DFT results

hybrid DFT (HSE06) predicts that Vac_{Sc}-mediated La_{Sc} diffusion in cubic Sc2O3 (path: the lowest for long-range travel, charge -3) (remark: not checked against measurements) has a migration energy ΔE_m of 2.90 eV.
DFT (r2SCAN) predicts that vacancy-assisted copper migration in hexagonal TaN in No. 189 (occupying the Ta lattice site, associated with a missing Ta atom) (remark: not checked against measurements; activation energies built on it missed their lab check) has an activation energy for migration in the [001] direction of 3.59 eV, an upper-bound migration barrier for diffusion in the (001) plane of 4.01 eV, an upper bound on the migration barrier for three-dimensional diffusion of 4.44 eV and a maximum saddle-point energy of the dopant-moving jumps, with the lowest dopant–vacancy pair as zero of 0.67 eV.
PBEsol on r2SCAN geometries predicts that Au_{i} migration in orthorhombic TiSi in No. 62 (b < c < a) (remark: not checked against measurements) has an activation energy for migration in the [010] direction of 2.11 eV, an activation energy for migration in three dimensions of 2.47 eV, a formation energy of the highest transition state for Au migration, referenced to bulk Au of 6.28 eV, an E_int − E_min, with E_int for the true interstitial and E_min for the lowest-energy form, on a host site of 0.51 eV and an interstitial migration energy E_m along a path that never takes a substitutional site of 1.60 eV.
PBEsol on r2SCAN geometries predicts that vacancy-assisted lithium migration in hexagonal NbN in No. 187 (occupying the Nb lattice site, associated with a missing Nb atom) (remark: not checked against measurements; activation energies built on it missed their lab check) has a migration barrier within the (001) plane of 2.21 eV, an upper bound on the migration barrier for three-dimensional diffusion of 3.89 eV and a maximum saddle-point energy of the dopant-moving jumps, with the lowest dopant–vacancy pair as zero of 0.43 eV.
optB86b-vdW on r2SCAN geometries predicts that Au_{i} migration in hexagonal MoC in No. 187 (remark: not checked against measurements) has a migration barrier within the (001) plane of 2.42 eV, an upper bound on the migration barrier for three-dimensional diffusion of 3.62 eV, a formation energy of the highest transition state for Au migration, referenced to bulk Au of 13.59 eV, an E_int − E_min, with E_int for the true interstitial and E_min for the lowest-energy form, on a host site of 1.92 eV and an interstitial migration energy E_m along a path that never takes a substitutional site of 4.09 eV.
optB86b-vdW on r2SCAN geometries gives vacancy-assisted rhodium migration in tetragonal MoSi2 in No. 139 (from substitutional Rh on the Si sublattice plus an Si vacancy, the most stable pair having Rh on an Mo site) (remark: not checked against measurements; an upper bound; activation energies built on it missed their lab check) a migration barrier within the (001) plane of 1.16 eV and an upper bound on the migration barrier for three-dimensional diffusion of 3.06 eV.
RPBE predicts that diffusion of the interstitial F along the coincidence interface of tetragonal MoSi2(110) with Ti-terminated TiN(111) (matched at 4:9 surface cells, rotated by 0.1°, TiN strained by 0.9% and 0.6%) (remark: the same calculation in r2SCAN missed its lab check; an idealized interface) has an energy barrier to migration along [-111] of 1.38 eV, an in-plane hopping barrier perpendicular to [-111] of 1.38 eV, a lowest-direction migration energy relative to bulk of 1.09 eV and a migration barrier in the easiest direction minus the bulk's, plus the segregation energy of -2.68 eV.
PBEsol on r2SCAN geometries predicts that Pd_{i} migration in orthorhombic MoN in No. 62 (b < c < a) (remark: not checked against measurements; the perfect host can distort, which makes this less sure) has an activation energy for migration in the [010] direction of 2.44 eV, an activation energy for migration in three dimensions of 2.80 eV, a formation energy of the highest transition state for Pd migration, referenced to bulk Pd of 10.10 eV, an E_int − E_min, with E_int for the true interstitial and E_min for the lowest-energy form, on a host site of 1.06 eV and an interstitial migration energy E_m along a path that never takes a substitutional site of 2.11 eV.
RPBE on r2SCAN geometries predicts that vacancy-assisted molybdenum migration in trigonal Ni2Al3 in No. 164 (occupying the Al lattice site, associated with a missing Al atom) (remark: not checked against measurements; activation energies built on it missed their lab check) has a migration barrier within the (001) plane of 0.86 eV, an upper bound on the migration barrier for three-dimensional diffusion of 1.08 eV and a maximum saddle-point energy of the dopant-moving jumps, with the lowest dopant–vacancy pair as zero of 0.92 eV.
optB86b-vdW on r2SCAN geometries predicts that Sb migration by the vacancy mechanism in RhAl in Pm-3m (on Al's site, paired with a vacancy of Al) (remark: not checked against measurements; an upper bound; activation energies built on it missed their lab check) has an activation energy for migration in three dimensions of 2.08 eV and a maximum saddle-point energy of the dopant-moving jumps, with the lowest dopant–vacancy pair as zero of 2.03 eV.
DFT (PBEsol) predicts that diffusion of the interstitial H along the Σ11 (113)[1-10] symmetric tilt grain boundary in fluorite CoSi2 (remark: not checked against measurements) has an energy barrier to migration along [1-10] of 0.74 eV, an energy barrier to migration along [33-2] of 0.89 eV, a lowest-direction migration energy relative to bulk of 0.44 eV and a migration barrier in the easiest direction minus the bulk's, plus the segregation energy of -0.02 eV.
PBEsol on r2SCAN geometries predicts that Sb migration by the interstitial mechanism in Ni2Si in Pnma (axes b < a < c) (remark: not checked against measurements; the whole cell distorts, so it may depend on the cell's size) has an activation energy for migration in the [010] direction of 2.06 eV, an activation energy for migration in three dimensions of 2.27 eV and a formation energy of the highest transition state for Sb migration, referenced to bulk Sb of 7.50 eV.
PBEsol on r2SCAN geometries gives vacancy-assisted potassium migration in cubic W in No. 223 (occupying the W lattice site, associated with a missing W atom) (remark: not checked against measurements) an activation energy for migration in the [010] direction of 4.71 eV, an upper bound on the migration barrier for three-dimensional diffusion of 5.15 eV, a maximum saddle-point energy of the dopant-moving jumps, with the lowest dopant–vacancy pair as zero of 4.71 eV and a solute–vacancy binding energy (positive = attractive) of 3.08 eV.
DFT (r2SCAN) predicts that La_{i} migration in zinc-blende ZnS (path: the lowest for long-range travel, charge +3) (remark: not checked against measurements) has a migration energy ΔE_m of 0.89 eV, a ΔV_m (> 0 if the migration barrier rises under compression) of 3.1 Å³, a strain derivative of the migration barrier for biaxial strain in the (001) plane (tensile positive), minimum over orientations of -19 meV/%, a strain derivative of the migration barrier for biaxial strain in the (001) plane (tensile positive), maximum over orientations of -7 meV/%, a smallest signed change in migration barrier per unit tensile strain over all orientations, uniaxial stress along [110] of -48 meV/% and a maximum strain derivative of the migration barrier over orientations, uniaxial stress along [110] (tensile strain positive) of 32 meV/%.
DFT (PBEsol) gives S_{i} migration in sinoite (Si2N2O) (path: the lowest for long-range travel along one line, charge -2) (remark: not checked against measurements) a migration energy ΔE_m of 0.85 eV, a ΔV_m (> 0 if the migration barrier rises under compression) of 0.0 Å³, a rate of change of the diffusion barrier with equibiaxial tensile strain in the (001) plane of -26 meV/% and a strain coefficient of the migration energy under uniaxial tension along [100] of -6 meV/%.
DFT (r2SCAN) predicts that Re_{i} migration in hexagonal Ti2AlN in No. 194 (remark: not checked against measurements) has a migration barrier within the (001) plane of 0.65 eV and a formation energy of the highest transition state for Re migration, referenced to bulk Re of 3.31 eV.